Computed values

r²SCAN with HSE06 band edges gives Ni on Cu's site in Cu2CdGeSe2S2 (Fmm2) (in the growth that favours it most) a defect formation energy E^f for a mid-gap Fermi level of 0.70 eV. DFT (r2SCAN) predicts that vacancy-mediated Ga diffusion on the In sublattice in bixbyite In2O3 (q = -3) has an E_mig for 3D diffusion of 1.87 eV and a peak energy of the highest guest-atom jump of 1.63 eV. DFT (r2SCAN) gives a dilute Cu solute in V2GaC (P63/mmc) (remark: it replaces Ga) an enthalpy of solution at saturation of 0.24 eV and a ΔV of -1.3 Å³ per solute atom. DFT (r2SCAN) predicts that P on Si's site next to P on Si's site in diamond cubic Si (Fd-3m) has an association energy for P_Si^• + P_Si^• ⇌ (P_Si–P_Si)^•• (energy released on pairing) of -0.87 eV. hybrid DFT (HSE06) predicts that the (10-1) surface of ZnNi9O10 (P-1) (ending in 2 O (out of Ni2O2) over 2 Ni (out of Ni2O2), Ni2O2 and ZnNiO2, from the bulk band edges) has an electron affinity of 3.54 eV. PBE0 gives Ge replacing Zr adjacent to Ge replacing Zr in m-ZrO2 an association energy for Ge_Zr^× + Ge_Zr^• ⇌ (Ge_Zr–Ge_Zr)^• (energy released on pairing) of 0.56 eV, an association energy for Ge_Zr^× + Ge_Zr^× ⇌ (Ge_Zr–Ge_Zr)^× (energy released on pairing) of 0.41 eV, an association energy for Ge_Zr′′ + Ge_Zr^× ⇌ (Ge_Zr–Ge_Zr)′′ (energy released on pairing) of 0.43 eV and an association energy for Ge_Zr′′ + Ge_Zr′′ ⇌ (Ge_Zr–Ge_Zr)′′′′ (energy released on pairing) of -0.38 eV. DFT (r2SCAN) predicts that Cu on Ga's site next to N on As's site in zinc-blende GaAs (F-43m) has an association energy for Cu_Ga′ + N_As^× ⇌ (Cu_Ga–N_As)′ (energy released on pairing) of 0.17 eV and an association energy for Cu_Ga′′ + N_As^× ⇌ (Cu_Ga–N_As)′′ (energy released on pairing) of 0.20 eV. DFT (r2SCAN) predicts that a single Ir ↔ Sb site swap in Ir1 Sb1 (No. 194) (charge: 0) has a site-exchange energy for two neighboring atoms of 3.29 eV. r²SCAN with HSE06 band edges gives Sc on Ta's site in double perovskite Ba2ScTaO6 (Fm-3m) (remark: further charges may be stable) a double acceptor level (2−/1−) above Ev of 0.90 eV and a double acceptor level (2−/1−) below Ec of 3.76 eV. r²SCAN with HSE06 band edges predicts that the P vacancy in P3 Sr1 (No. 12) (site 4i at 0.33 0 0.34, in the growth that favours it most) (remark: further charges may be stable) has a defect formation energy E^f for a mid-gap Fermi level of 0.64 eV. r²SCAN+rVV10 predicts that the F4 Ga1 H7 N2(110) surface (No. 12) (terminated by H over H and NH2) has a calculated E_gap at the surface of 6.01 eV. r²SCAN with HSE06 band edges gives the Ba vacancy in high-temperature BaSiO3 (remark: further charges may be stable) a number of unpaired spins in charge state -1 of 1 and a number of unpaired spins in charge state -2 of 0.00. r²SCAN with HSE06 band edges predicts that Si vacancy in Al2Si2O7 (C2/c) (remark: further charges may be stable) has a ZPL energy for hole capture by the -3 charge state of 3.89 eV, a relaxation energy for hole capture in charge state -3 of 1.00 eV, an average phonon energy ⟨ħω⟩ for hole trapping at a defect of charge -3 of 71 meV, a lower limit on the Huang–Rhys factor for hole capture by a center of charge -3 of 14.0, a classical hole capture barrier (q = -3) of 2.09 eV and a luminescence band maximum for radiative capture of a hole by the defect with charge -3 of 2.89 eV. DFT (r2SCAN) predicts that the (100) surface of orthorhombic Sr2Ge (Pnma) (ending in Sr over Sr, from the bulk band edges) has an ionization energy of 2.29 eV. DD-RSH-CAM predicts that a Te antisite on the Zn site in Al2 Te4 Zn1 (No. 82) has a double donor level (1+/2+) above Ev of 0.25 eV, a double donor level (1+/2+) below Ec of 2.45 eV, a donor level (0/1+) above Ev of 0.69 eV, a donor level (0/1+) below Ec of 2.01 eV, an acceptor level (1−/0) above Ev of 1.66 eV and an acceptor level (1−/0) below Ec of 1.04 eV. r²SCAN with HSE06 band edges gives Yb replacing Ca in As2 Ca1 Zn2 (No. 164) a ZPL (e⁻ capture at q = +1) of 0.47 eV, a lattice relaxation energy for electron capture by the +1 charge state of 0.08 eV, an Eem (radiative e⁻ capture, initial charge +1) of 0.38 eV and an emission FWHM at room temperature for electron capture in charge state +1 of 0.16 eV. DFT (r2SCAN) predicts that the (110) surface of PdSbSe (P213) (ending in Se over Pd2SbSe) has a Se surface-atom displacement along the outward normal, referenced to the slab center of -0.04 Å. DFT (r2SCAN) gives the Hf1 Pd4 Sb4 Ti2(001) surface (No. 121) (terminated by a half layer of Pd over HfSb2, from the bulk band edges) an electron affinity of 3.84 eV. r²SCAN with HSE06 band edges gives N replacing O in Ba1 O7 P2 Zn1 (No. 2) (site 2i at 0.27 0.63 0.09) a number of unpaired spins in charge state +1 of 0.00, a number of unpaired spins in charge state 0 of 1 and a number of unpaired spins in charge state -1 of 0.00. r²SCAN with HSE06 band edges gives a Zn antisite on the Si site in chalcopyrite-type ZnSiP2 (in the growth that favours it most) an E_form at the VBM (q = 0) of 2.06 eV, an E_form at the VBM (q = -1) of 2.25 eV and an E_form at the VBM (q = -2) of 2.87 eV. r²SCAN with HSE06 band edges predicts that the O vacancy in B2 K2 O6 Zr1 (No. 166) (in the growth that favours it most) has a defect formation energy E^f for a mid-gap Fermi level of 1.59 eV. PBE0 predicts that Sn replacing In adjacent to the Zn vacancy in Ga1 In1 O4 Zn1 (No. 10) (an ordered alloy) (remark: the host may rearrange around Sn_In–v_Zn(+1); Sn_In–v_Zn can rearrange into a lower defect; the host may rearrange around v_Zn(0)) has an association energy for Sn_In^• + V_Zn^× ⇌ (Sn_In–V_Zn)^• (energy released on pairing) of 0.08 eV. DFT (r2SCAN) predicts that La replacing Hf adjacent to Si replacing Hf in polar orthorhombic HfO2 (No. 29) has an association energy for La_Hf′ + Si_Hf^• ⇌ (La_Hf–Si_Hf)^× (energy released on pairing) of 0.91 eV and an association energy for La_Hf′ + Si_Hf^× ⇌ (La_Hf–Si_Hf)′ (energy released on pairing) of 0.70 eV. r²SCAN with HSE06 band edges predicts that O vacancy in ZnInAlO4 (Cmcm) (site 8g at 0.24 0.51 0.25, in the growth that favours it most) (remark: further charges may be stable) has an E_form at the VBM (q = +2) of -2.05 eV, an E_form at the VBM (q = +1) of 0.30 eV and an E_form at the VBM (q = 0) of 2.54 eV. hybrid DFT (HSE06) predicts that Li replacing Cd in Cd4 Mg1 S5 (No. 160) (site 3a at 0 0 0.8) has a transition level (1−/1+) above Ev of 0.43 eV and a transition level (1−/1+) below Ec of 1.95 eV. r²SCAN+rVV10 gives a random alloy of InAs0.378Sb0.622 (F-43m) a volume of 32.1 A^3/atom. DFT (r2SCAN) predicts that the Ag1 Al2 Ga1 Sc4(10-11) surface (No. 166) (terminated by Sc over Al, Sc and Ga) has a work function of 3.36 eV. r²SCAN+rVV10 gives the K1 Se6 U2(011) surface (No. 71) (terminated by a half layer of K over Se) a magnetic moment within the atomic spheres of the uppermost U atoms of 1.75 μ_B. r²SCAN+rVV10 with HSE06 band edges gives Se replacing S in S3 Sb1 Tl3 (No. 160) (remark: further charges may be stable) a transition level (0/2+) above Ev of 0.00 eV and a transition level (0/2+) below Ec of 1.93 eV. r²SCAN+rVV10 predicts that S1 Si1 (No. 36) has a basal spacing of the crystal of 6.79 Å and a nearest atom-pair distance across the interlayer gap of 3.75 Å. DFT (r2SCAN) predicts that a configurationally random alloy of Mo0.875W0.125O3 (No. 14) has a formation energy per atom of -2.10 eV/atom. hybrid DFT (HSE06) predicts that O replacing P in chalcopyrite-type BeSiP2 (remark: further charges may be stable) has a transition level (1−/1+) above Ev of 1.52 eV and a transition level (1−/1+) below Ec of 0.35 eV.